First-principles data

BaVS3 (space group Cmc21); r2SCAN+rVV10; current spin polarization along the optimal direction: 0.0 %; max. AM spin splitting: 0.00 eV; average altermagnetic spin splitting: 0.000 eV; E(lowest non-altermagnetic order) − E(lowest altermagnetic order): -22.3 meV per magnetic atom
MnLi₂TeSe (space group R3m); r2SCAN; current spin polarization along the optimal direction: 0.0 %; max. AM spin splitting: 0.00 eV; average altermagnetic spin splitting: 0.000 eV
CrNaOF₂ (space group C2/c); r2SCAN; current spin polarization along the optimal direction: 0.0 %; max. AM spin splitting: 0.00 eV; average altermagnetic spin splitting: 0.000 eV; E(lowest non-altermagnetic order) − E(lowest altermagnetic order): 0.0 meV per magnetic atom
double perovskite CoCa₂TeO₆; r2SCAN+U; current spin polarization along the optimal direction: 0.0 %; max. AM spin splitting: 0.00 eV; average altermagnetic spin splitting: 0.000 eV; E(lowest non-altermagnetic order) − E(lowest altermagnetic order): -0.8 meV per magnetic atom
β-V₂O₅P (space group I4₁/amd); r2SCAN+rVV10; current spin polarization along the optimal direction: 0.0 %; max. AM spin splitting: 0.00 eV; average altermagnetic spin splitting: 0.000 eV; E(lowest non-altermagnetic order) − E(lowest altermagnetic order): -4.3 meV per magnetic atom
Mn₂NaPO (space group P4mm); r2SCAN; current spin polarization along the optimal direction: 0.0 %; max. AM spin splitting: 0.00 eV; average altermagnetic spin splitting: 0.000 eV; E(lowest non-altermagnetic order) − E(lowest altermagnetic order): -0.4 meV per magnetic atom
Y2Tc2O7 (space group Fd-3m); r2SCAN; current spin polarization along the optimal direction: 0.0 %; max. AM spin splitting: 0.00 eV; average altermagnetic spin splitting: 0.000 eV; E(lowest non-altermagnetic order) − E(lowest altermagnetic order): -6.0 meV per magnetic atom
MoKF₄ (space group P2₁/c); r2SCAN+U; current spin polarization along the optimal direction: 0.0 %; max. AM spin splitting: 0.00 eV; average altermagnetic spin splitting: 0.000 eV; E(lowest non-altermagnetic order) − E(lowest altermagnetic order): -1.4 meV per magnetic atom